First-principles data

At the DD-r2SCANH level, Kr [No. 225] shows a theoretical Eg of 12.14 eV. As measured, Kr (solid) has a band gap of 11.6 eV (ionization to conduction band bottom).
According to PET-OMat-S (machine-learned potential), Fe7Pt2Co5 intermetallic [No. 123] has an atomic volume of 12.2 Å3/atom.
According to r2SCAN, TiMo2Si3C6 [No. 156] (remark: doubtful: the average over energy may be far from the value at the Fermi level itself, and can even change the other way) has a D(E) averaged from about 0.4 eV below to about 0.4 eV above EF of 0.375 states/eV per atom.
According to r2SCAN+SOC, W2MoCo2Ni7 intermetallic [No. 12] has a D(E) averaged from about 0.4 eV below to about 0.4 eV above EF of 0.921 states/eV per atom.
According to LDA, Pb2Si2CGe3 [Cmm2] (remark: doubtful: it includes the strain energy of another functional's geometry) has a formation energy of 0.46 eV atom⁻¹.
According to HSE06, CdAsP [No. 5] (P = 0.5 GPa) has a theoretical Eg of 0.00 eV.
At the PBEsol level, Ti3NbRu3Co intermetallic [No. 99] shows a single-crystal elastic constant C44 of 82.24 GPa, a ν (Hill average) of 0.323, a polycrystalline longitudinal sound velocity of 6.232 km/s, an isotropic aggregate VS of 3.189 km/s and an elastic Debye temperature θD of 440.0 K.
At the rVV10 level, V3HfSSe7 [No. 8] shows a D(E) averaged from about 0.4 eV below to about 0.4 eV above EF of 0.606 states/eV per atom, a spin polarization near the Fermi level of 64.78 % and a maximum atom-resolved spin moment of 1.222 μB.
At the PBEsol level, VPdCoNi intermetallic [No. 47] shows an isotropic aggregate VS of 3.571 km/s and an elastic Debye temperature θD of 520.8 K.
According to HSE06, CsO2Cl [No. 63] (-3% isotropic strain within the (100) plane) has an atomic volume of 23.4 Å3/atom.
At the PBEsol level, lanthanum iron gallium carbide (La2FeGaC) [No. 123] shows an atomic volume of 20.4 Å3/atom.
At the PBEsol level, manganese titanium fluoride (MnTiF6) [No. 225] (-1.5% isotropic strain within the (111) plane) shows a lattice parameter a of 7.882 Å, a crystallographic density Dx of 2.943 g/cm3, a nearest-neighbor distance averaged over all atoms of 1.898 Å, a minimum first-shell coordination distance d_min of Mn of 2.068 Å, a maximum distance from Mn to its first-shell neighbors of 2.068 Å and a strain along the (111) plane normal of 2.142 %. As measured, unstrained MnTiF6 (VF3 type, R-3c) has a density of 3.09 g/cm³ (powder, X-ray density).
According to PET-OMat-S (machine-learned potential), manganese aluminum carbide (Mn5Al2C3) [No. 166] has a single-crystal elastic constant C44 of 88.41 GPa, a ν (Hill average) of 0.265, a polycrystalline longitudinal sound velocity of 7.086 km/s, an isotropic aggregate VS of 4.005 km/s and an elastic Debye temperature θD of 603.2 K.
At the HSE06 level, plutonium fluoride (PuF3) [No. 194] (+0.8% [11-20] uniaxial strain) shows a maximum atom-resolved spin moment of 4.454 μB.
At the r2SCAN level, La3Hg3Bi4 [I-43d] shows a theoretical Eg of 0.00 eV.
At the LDA level, SbH3 [No. 40] shows an atomic volume of 14.7 Å3/atom.
According to PBEsol, Fe8Rh3Pt2Ni3 [Amm2] (on the lattice of Fe8Co3Pt2Ni3) has a D(E) averaged from about 0.4 eV below to about 0.4 eV above EF of 1.088 states/eV per atom, a spin polarization near the Fermi level of -0.09 % and a maximum atom-resolved spin moment of 2.586 μB.
At the MACE-MPA-0 (machine-learned potential) level, Ti6TaAl5 intermetallic [No. 10] shows a bulk modulus B0 of 127 GPa.
According to r2SCAN+D3(BJ), C4H4As8 [P21/c] has a lattice parameter a of 9.491 Å, a length of lattice vector b of 6.211 Å, a unit cell dimension c of 12.43 Å, a crystallographic density Dx of 3.786 g/cm3, a nearest-neighbor distance averaged over all atoms of 1.625 Å and a β (conventional cell) of 128.7 degrees.
According to LDA, BaSrNi2Zn2Ge4 [No. 21] (P = 12 GPa) has a theoretical Eg of 0.00 eV.
At the AK13 level, mercury lead sulfide (HgPbS2) [No. 115] shows an average ε∞ of 6.172 and a mean long-wavelength refractive index of 2.484.
At the HSE06+D3(BJ) level, TiTe2 [P63/mmc] (remark: doubtful: it includes the strain energy of another functional's geometry) shows a formation energy of -0.69 eV atom⁻¹. Experiment gives TiTe2 (P-3m1) a formation enthalpy of -50.9 kcal/mol.
According to HSE06, Rh2CoBi intermetallic [No. 139] (remark: doubtful: it relaxed to a cell whose proportions differ from the given one's by over 8%) has an atomic volume of 15.6 Å3/atom.
At the PBEsol level, Pt4GeSe5 [No. 166] shows a formation energy of -0.08 eV atom⁻¹.